First-principles data

When Zr5Pt in Cmmm is calculated with DFT-r2SCAN, the formation energy from the elements is -0.33 eV per atom.
When La4In5 in #193 is calculated with DFT-r2SCAN, the formation energy from the elements is -0.56 eV per atom.
We ran r2SCAN+U+rVV10 on NaTlMnBr4 in P21/m and found that its formation energy from the elements is -1.27 eV per atom.
When ZrNb2Mo2 in #63 is calculated with DFT-r2SCAN, the formation energy from the elements is -0.02 eV per atom.
We ran r2SCAN+rVV10 on Ba2SrCu in #63 and found that its formation energy from the elements is 0.05 eV per atom.
We ran r2SCAN+U on K3CrBrF6 in #55 and found that its formation energy from the elements is -2.75 eV per atom.
We ran r2SCAN+rVV10 on TlCuHgSe2 in #13 and found that its formation energy from the elements is -0.22 eV per atom.
We ran DFT-r2SCAN on Eu2SF2 in #164 and found that its formation energy from the elements is -3.42 eV per atom.
We ran DFT-r2SCAN on ZrPd6Bi in #123 and found that its formation energy from the elements is -0.53 eV per atom.
We ran r2SCAN+rVV10 on AgSbBr6 in #84 and found that its formation energy from the elements is -0.46 eV per atom.
We ran DFT-r2SCAN on VCrB3 in #63 and found that its formation energy from the elements is -0.58 eV per atom.
When C4H4Cl4O3 in #14 is calculated with r2SCAN+rVV10, the formation energy from the elements is -0.39 eV per atom.
When MnSnSbO6 in C2/c is calculated with r2SCAN+U, the formation energy from the elements is -1.74 eV per atom.
When CaIr2B2 in #70 is calculated with DFT-r2SCAN, the formation energy from the elements is -0.78 eV per atom.
When Tl4Ca3F10 in #139 is calculated with DFT-r2SCAN, the formation energy from the elements is -3.08 eV per atom.
When Pd4Zn8In in Pmm2 is calculated with DFT-r2SCAN, the formation energy from the elements is -0.34 eV per atom.
We ran DFT-r2SCAN on Ag2ZnGa6 in #12 and found that its formation energy from the elements is 0.08 eV per atom.
When K5VI8 in #65 is calculated with r2SCAN+U+rVV10, the formation energy from the elements is -1.33 eV per atom.
We ran DFT-r2SCAN on ErAu2 in #139 and found that its formation energy from the elements is -0.97 eV per atom.
We ran DFT-r2SCAN on FeOs2Be3 in #194 and found that its formation energy from the elements is -0.15 eV per atom.
When CaCuP in I41md is calculated with DFT-r2SCAN, the formation energy from the elements is -0.94 eV per atom.
When FePt6Ag in #123 is calculated with DFT-r2SCAN, the formation energy from the elements is -0.16 eV per atom.
We ran r2SCAN+rVV10 on Ba12RhPt5 in #12 and found that its formation energy from the elements is -0.59 eV per atom.
When LiMnPaO5 in #15 is calculated with r2SCAN+U, the formation energy from the elements is -2.78 eV per atom.
We ran DFT-r2SCAN on Sr2Zn3Al4Sn in #115 and found that its formation energy from the elements is -0.30 eV per atom.
When Ti3Fe8Al in R3m is calculated with DFT-r2SCAN, the formation energy from the elements is -0.21 eV per atom.
As measured, Na2UO4 (α, Pbam) has a formation enthalpy of -1897.3 kJ/mol (298.15 K, solution calorimetry). We ran DFT-r2SCAN on β-sodium monouranate in #61 and found that its formation energy from the elements is -2.80 eV per atom.
When Ba4AsNI2 in #10 is calculated with r2SCAN+rVV10, the formation energy from the elements is -1.47 eV per atom.
When Fr2K4Zn2O5 in #12 is calculated with DFT-r2SCAN, the formation energy from the elements is -1.40 eV per atom.
We ran r2SCAN+rVV10 on Cs3Ca2I7 in #139 and found that its formation energy from the elements is -1.82 eV per atom.
When Rb3Ca4F12 in #204 is calculated with DFT-r2SCAN, the formation energy from the elements is -3.54 eV per atom.
We ran DFT-r2SCAN on PdCuZn6 in C2/m and found that its formation energy from the elements is -0.17 eV per atom.